Simulation summary

Calculations on a neutral S$_\text{Mo}$ center in orthorhombic ordered W$_{0.75}$Mo$_{0.25}$S$_{0.5}$Te$_{1.5}$ in Pmm2 (supercell size: 48 atoms) with optPBE-vdW yield a theoretical gap between filled and empty levels of 0.027 eV.
With PET-OMat-S (machine-learned potential), we obtain for MgCd3Ir4Rh4Al4 in P-43m a formation energy of -0.48 eV per atom.